Simulation summary

transition-state theory on optB88-vdW//r2SCAN+rVV10 gives MoCl5 adsorbed on a full inhibitor layer of butylphosphonic acid (bound by BuPO3H2 + OH* → PC4H10O3* + H2O; 3.4 per nm²), less one molecule per cell, on amorphous SiO2 film surface with an areal OH density of 4.1/nm² (1.45 nm² cell) (remark: not checked against measurements; one patch of a glass that a learned potential made; the slab has a lower form; with estimated vibrations) an Arrhenius activation energy of molecular desorption at 400 °C of 1.81 eV, a common logarithm of k_des in s⁻¹ for the molecularly adsorbed species leaving intact at 250 °C of 0.1, a common logarithm of k_des in s⁻¹ for the molecularly adsorbed species leaving intact at 400 °C of 4.0 and a common logarithm of k_des in s⁻¹ for the molecularly adsorbed species leaving intact at 550 °C of 6.5. transition-state theory on rev-vdW-DF2//r2SCAN+rVV10 gives RuO4 adsorbed on a full inhibitor layer of 2,2,6,6-tetramethyl-3,5-heptanedione (enol) (bound by Hthd + NH2* → C11H19O2* + NH3; 1.7 per nm²) on amorphous Si3N4 with 4.3 NH2 and 4.3 NH per 100 Å² of surface (1.16 nm² cell) (remark: not checked against measurements; its electronic state is in doubt; one patch of a glass that a learned potential made; the slab has a lower form; with estimated vibrations) an Arrhenius activation energy of molecular desorption at 250 °C of 0.38 eV, a common logarithm of k_des in s⁻¹ for the molecularly adsorbed species leaving intact at 150 °C of 10.8, a common logarithm of k_des in s⁻¹ for the molecularly adsorbed species leaving intact at 250 °C of 11.7 and a common logarithm of k_des in s⁻¹ for the molecularly adsorbed species leaving intact at 350 °C of 12.3.